Calculated properties

A substitutional lead impurity at the arsenic site in monoclinic arsenic(III) selenide in P2_1/c (4e site, 3-fold Se coordination, ⟨d⟩ = 2.43 Å) was studied in r²SCAN+rVV10, where its net atomic charge of Pb from Bader analysis, defect charge state +1 equals 0.95 e and its net atomic charge of Pb from Bader analysis, defect charge state -1 equals 0.85 e.

Au on Mg's site in MgO in Fm-3m (charge +2, spin 1/2, about D4h symmetry, nucleus: Au with 6 O at 2.02 to 2.21 Å, part of the defect and with the most spin) was studied in r²SCAN on HSE06 geometries (remark: transition-metal guests' couplings missed their lab check; the orbital term is left out, and may be large), where its ¹⁹⁷Au Fermi contact term a_iso equals -52.5 MHz and its ¹⁹⁷Au anisotropic hyperfine coupling b (A∥ = a + 2b) equals 16.9 MHz.

Br_i diffusion in iridium monosilicide in Pnma (Br on the Si site with that atom kicked out in the ground state, along the fastest diffusion direction, [010], HBr and H2 at 1 bar each, assuming a dilute solution and no compound formation) was studied in RPBE + harmonic transition-state theory on rescaled r²SCAN geometries and vibrations (remark: not checked against measurements; the lowest interstitial has a host atom off its site, which may take a high barrier to reach; the small cell strains the interstitial, raising its energy; the small cell strains the saddle, raising its energy), where its log10 permeability in atoms/(m·s) at 100 °C equals -86.0, its log10 permeability in atoms/(m·s) at 400 °C equals -40.2 and its log10 permeability in atoms/(m·s) at 800 °C equals -18.8.

Within HSE06, F on O's site next to Si on Hf's site in monoclinic HfO2 in P21/c (charge 0, spin 1/2, on the O site with 3 Hf at a mean 2.08 Å, about C1 symmetry, nucleus: F with 2 Hf at 2.07 to 2.19 Å, part of the defect, 2.54 Å from the atom with the most spin) is found to have a net unpaired spin inside the atomic Voronoi polyhedron of 0.047 electrons, a PAW-sphere s spin population of the atom of 0.003 electrons and a p contribution to the site's PAW-sphere spin magnetisation of 0.014 electrons.

The O atom (of those within 4 Å) whose 1s level changes most at an O vacancy holding two H (charge 0) in non-crystalline Ga-Zn oxide of metal composition Ga:Zn = 1:2 was studied in r²SCAN ΔSCF (remark: not checked against measurements; a learned potential made the glass; some sites include a lasting rearrangement of the glass), where its O 1s core-level shift (CLS) averaged over 7 sites and referenced to the mean O binding energy in the defect-free film equals -0.20 eV, its O 1s core-level binding energy shift relative to the O average in the defect-free film (minimum over 7 sites) equals -1.16 eV, its highest O 1s core-level shift among 7 sites, relative to the mean O 1s binding energy of the defect-free film equals 0.25 eV and its 1-standard-deviation spread of the O 1s XPS chemical shift over 7 sites equals 0.49 eV.

the Al(C2H5)3 + SiCl(CH3)3 → Al(C2H5)2Cl + Si(CH2CH3)(CH3)3 TS (ligand exchange, gas phase) (on the singlet potential energy surface) was studied in ωB97X-D3(BJ), where its interatomic distance R(Al-C) of the cleaving bond equals 2.03 angstrom, its MBO(Al–C) for the breaking bond equals 0.71, its interatomic distance R(Si-Cl) of the cleaving bond equals 2.43 angstrom, its MBO(Si–Cl) for the breaking bond equals 0.54, its Al···Cl separation in the nascent bond equals 2.27 angstrom and its Mayer bond order (MBO) of the Al–Cl bond being formed equals 0.63.

aqueous Ge-O scission with HF as the etching species (Ge(OH)3-OGe(OH)3 cluster for GeO2) (6 extra explicit H2O, [etchant] = 1 M, associative pathway) was studied in r²SCAN-D4/SMD//B3LYP-D4 (remark: this method missed its lab check), where its ΔG of the product complex vs. separated reactants (25 °C) equals 3.6 kJ mol⁻¹.

An O atom (bonded to 2 In and 2 Ga; to 2 In and 1 Ga without the defect; 3.62 Å from the defect) at interstitial H (charge +1; as a hydroxyl; nearest metals Ga at 2.4 Å, In at 2.6 Å, Ga at 2.9 Å, In at 2.9 Å and In at 3.1 Å) in amorphous In-Ga oxide (In:Ga = 2:1) was studied in r²SCAN (remark: not checked against measurements; a learned potential made the glass; without the cell's charged background, about 0.2 eV higher per unit of positive charge; with the core hole its sign may differ), where its O 1s binding energy shift without final-state effects, relative to the O average in the defect-free film equals -0.09 eV and its O 1s BE shift (initial state only, same atom, defective minus pristine) equals 0.18 eV.

Within r²SCAN, an In atom (bonded to 5 O; 2.63 Å from the defect) at interstitial H (charge +1; as a hydroxyl; nearest metals In at 2.6 Å, Zn at 2.7 Å, In at 2.8 Å, Zn at 2.9 Å and In at 3.0 Å) in amorphous indium gallium zinc oxide with an atomic ratio of In:Ga:Zn = 1:2:1 (remark: such values missed their lab check, which had only other elements; a learned potential made the glass; the sign means little, as η is near 1) is found to have a quadrupole coupling constant C_Q of ¹¹⁵In of 219 MHz and an asymmetry parameter η of the electric field gradient tensor of 0.97.

A tin–nitrogen defect pair (Sn_In–N_O) in bixbyite indium sesquioxide in Ia-3 (charge 0, C1 symmetry, local vibrational mode: the only one) was studied in HSE06 at r²SCAN's lattice (remark: its lab check passed, but had no case like this), where its ν_harm equals 712 1/cm.

gaseous Mo(C6H6)(CO) (name: (benzene)(carbonyl)molybdenum) was studied in G0W0@ωB97X-D3(BJ)//ωB97X-D3(BJ) (remark: not checked against measurements), where its IE of occupied level 13, numbered from the top with degenerate levels merged equals 19.7 eV, its IE of occupied level 14, numbered from the top with degenerate levels merged equals 23.7 eV, its IE of occupied level 15, numbered from the top with degenerate levels merged equals 26.3 eV and its IE of occupied level 16, numbered from the top with degenerate levels merged equals 33.1 eV.

Within optB88-vdW on rev-vdW-DF2 geometries, an ordered monolayer of the amine C10H6F17N (R-NH2 → RNH2*, R = 1H,1H,2H,2H-perfluorodecyl) on bare CoSi2(111), ending in a Si-Co-Si trilayer (molecules packed at 2.73 per nm², 1 to a cell) (remark: this kind of calculation missed its lab check; such changes were mostly too negative; noisy by about 0.05 eV) is found to have a WF shift vs. uncoated substrate of -1.49 eV.

the aqueous conversion of [MoO3(C6H5O3)(H2O)]⁻ (octahedral, singlet, ligand bound by 1 carbonyl O and 1 phenolic O) to [MoO3(C6H5O3)]⁻ (trigonal bipyramidal, singlet, ligand bound by 1 carbonyl O and 1 phenolic O) (balanced by liquid water; ligand, in any protonation state: maltolate) was studied in ωB97M-V/SMD//B3LYP-D4 with 12 explicit outer waters and a learned potential's vibrations (remark: not checked against measurements; unsure by about 10 kJ/mol), where its Gibbs energy change under standard-state conditions at 25 °C equals 1.0 kJ mol⁻¹.

Within LAK on r²SCAN geometries, a Zn atom (bonded to 4 O; 2.57 Å from the defect) at interstitial H (charge -1; as a hydroxyl; nearest metals Ga at 2.3 Å, Ga at 2.6 Å, Zn at 2.6 Å, Ga at 2.7 Å and In at 2.9 Å) in amorphous indium gallium zinc oxide with an atomic ratio of In:Ga:Zn = 3:2:1 (remark: such values missed their lab check; a learned potential made the glass; it may ionize in a larger cell; metals trap two of the electrons, and in HSE06 such forms are almost never as stable as charge +1) is found to have an electric quadrupole interaction constant C_Q(⁶⁷Zn) of 22.3 MHz.

A vacancy–nitrogen defect pair (V_Y–N_O) in cubic yttrium(III) oxide in Ia-3 (charge -1, spin 1/2, on the Y site with 6 O at a mean 2.28 Å, about C1 symmetry, nucleus: N with 1 O at 1.38 Å and 2 Y at 2.41 to 2.55 Å, part of the defect and with the most spin) was studied in r²SCAN on HSE06 geometries (remark: this charge is never the stable one), where its ¹⁴N nuclear quadrupole coupling constant equals -6.96 MHz and its net unpaired spin inside the atomic Voronoi polyhedron equals 0.722 electrons.

NH2 adsorbed on α-cristobalite SiO2(101) with 4.9 NH2 per nm² (associative (non-dissociative) adsorption at 0.61 nm⁻²) was studied in HSE06-D3//r²SCAN+rVV10 (remark: not checked against measurements; the surface is metastable, as it has a lower form), where its Ead (negative values indicate attraction to the surface) equals -0.41 eV.